DFT results

Compound & Space group & Case & Method & Remark & Result \\
\hline
CoPt & No. 51 & at p = 20 GPa & EAM (force field) & - & B0 306 GPa \\
CrCu3 & I4/mmm & on the lattice of CrAu3 & PBEsol & - & net magnetic moment μ 0.00 μB/atom \\
BaCuO2 & No. 65 & uniaxial [010] strain of +0.8% & r2SCAN & - & volume per atom 15.3 A^3/atom \\
Nb4CrCN4 & No. 107 & - & PBEsol & - & volume per atom 10.3 A^3/atom \\
HgBrI & No. 36 & - & rev-vdW-DF2 & - & volume per atom 35.8 A^3/atom \\
Co3Cu3Sn2 & Pmmm & +2% uniaxial strain along [010], other dimensions held & PBEsol & - & average DOS within approximately ±0.2 eV of the Fermi level 1.038 states/eV per atom; spin polarization around the Fermi energy -46.41 %; max. atomic spin moment ms 0.949 μB; strain energy per atom 3.393 meV/atom; tension-positive uniaxial stress 3.651 GPa \\
LuSe2 & No. 59 & uniaxial [100] strain of +1.5% & HSE06 & doubtful: the cells may differ in a second way, such as a distortion that only some of them made, so their differences needn't come from the stated change & theoretical band-gap energy 0.30 eV \\
BaIrPb & No. 129 & at p = 8 GPa & optB86b-vdW & - & theoretical band-gap energy 0.00 eV \\
La3Ru2Ga3 & No. 12 & - & HSE03 & - & average DOS within approximately ±0.2 eV of the Fermi level 0.474 states/eV per atom \\
SiGe3 & P3m1 & +1.5% biaxial strain in the (0001) plane & HSEsol & - & theoretical minimum direct energy gap 0.547 eV \\
ScNiO3 & R3c & - & PBEsol & - & volume per atom 10.0 A^3/atom \\
LaY2RhPd2Al3 & No. 38 & uniaxial [001] strain of +3% & PBEsol & - & volume per atom 19.9 A^3/atom \\